DFT results

PBE+U predicts that Cr3Li2O7 (P2_1/m, #11) has a maximum site-projected spin moment of 2.250 μB.